Computed values

ZrRhGe2 in Pbam by DFT-r2SCAN → average imaginary part of the interband relative permittivity (800–2500 nm) 34
orthorhombic Mn4V3Nb in Pmmm by DFT-r2SCAN → average imaginary part of the interband relative permittivity (800–2500 nm) 27
tetragonal CuNbHf in P4/nmm by DFT-r2SCAN → average imaginary part of the interband relative permittivity (800–2500 nm) 28
tetragonal TaTiCu6S8 in P-4m2 by DFT-r2SCAN → average imaginary part of the interband relative permittivity (800–2500 nm) 0.86
rhombohedral Ni2TiZr in R-3m by DFT-r2SCAN → average imaginary part of the interband relative permittivity (800–2500 nm) 41
tetragonal GaAu4La2Si3 in P-4m2 by DFT-r2SCAN → average imaginary part of the interband relative permittivity (800–2500 nm) 21
orthorhombic GaPtScSi in Amm2 by DFT-r2SCAN → average imaginary part of the interband relative permittivity (800–2500 nm) 26
tetragonal ZnPt7Ge2 in I4/mmm by DFT-r2SCAN → average imaginary part of the interband relative permittivity (800–2500 nm) 54
hexagonal AuRhSc in P63/mmc by DFT-r2SCAN → average imaginary part of the interband relative permittivity (800–2500 nm) 22
tetragonal GaPd14Mg in P4/mmm by DFT-r2SCAN → average imaginary part of the interband relative permittivity (800–2500 nm) 52
orthorhombic RhTh2B10 in Pbam by DFT-r2SCAN → average imaginary part of the interband relative permittivity (800–2500 nm) 24
orthorhombic SnGa2InBa in Imm2 by DFT-r2SCAN → average imaginary part of the interband relative permittivity (800–2500 nm) 32
tetragonal Ir2NiTa in P4/mmm by DFT-r2SCAN → average imaginary part of the interband relative permittivity (800–2500 nm) 28
hexagonal Ga3AuSr2 in P-6m2 by DFT-r2SCAN → average imaginary part of the interband relative permittivity (800–2500 nm) 21
Ir3Te4Se2 in C2/m by DFT-r2SCAN → average imaginary part of the interband relative permittivity (800–2500 nm) 15
hexagonal Al5Sr3Ba2Ge in P-6m2 by DFT-r2SCAN → average imaginary part of the interband relative permittivity (800–2500 nm) 28
monoclinic Y6Ge2SiTe3 in C2/m by r²SCAN+rVV10 → average imaginary part of the interband relative permittivity (800–2500 nm) 12
Ba2MgAl7 in P-4m2 by DFT-r2SCAN → average imaginary part of the interband relative permittivity (800–2500 nm) 29
tetragonal AuIrY2C in P4/mmm by DFT-r2SCAN → average imaginary part of the interband relative permittivity (800–2500 nm) 23
YNiIr2Si2 in Imma by DFT-r2SCAN → average imaginary part of the interband relative permittivity (800–2500 nm) 29
hexagonal ZnCuSc in P-62m by DFT-r2SCAN → average imaginary part of the interband relative permittivity (800–2500 nm) 33
tetragonal Ga3CuEu in I4mm by DFT-r2SCAN → average imaginary part of the interband relative permittivity (800–2500 nm) 44
La5Co2B6 in R-3m by DFT-r2SCAN → average imaginary part of the interband relative permittivity (800–2500 nm) 24
tetragonal Rh2Ti2La in I4/mmm by DFT-r2SCAN → average imaginary part of the interband relative permittivity (800–2500 nm) 32
orthorhombic Ta2BC in Cmcm by DFT-r2SCAN → average imaginary part of the interband relative permittivity (800–2500 nm) 24
tetragonal GaZnZr6 in P4/mmm by DFT-r2SCAN → average imaginary part of the interband relative permittivity (800–2500 nm) 51
orthorhombic In3SbS2 in Pmn21 by r²SCAN+rVV10 → average imaginary part of the interband relative permittivity (800–2500 nm) 15
TaNiSe5 in Cmcm by r²SCAN+rVV10 → average imaginary part of the interband relative permittivity (800–2500 nm) 21
orthorhombic Al7Cu5Y in Imm2 by DFT-r2SCAN → average imaginary part of the interband relative permittivity (800–2500 nm) 39
tetragonal Ga5MoSc2 in I4mm by DFT-r2SCAN → average imaginary part of the interband relative permittivity (800–2500 nm) 33
orthorhombic AuTiB in Cmcm by DFT-r2SCAN → average imaginary part of the interband relative permittivity (800–2500 nm) 24
tetragonal GaZnHf2 in P4/mmm by DFT-r2SCAN → average imaginary part of the interband relative permittivity (800–2500 nm) 33